Computed values

Ba₂O₃Zn [No. 15], Au-on-Zn substitution, 1 out of 4 by DFT-HSE06 (remark: doubtful: it includes the strain energy of another functional's geometry) => substitution energy 3.94 eV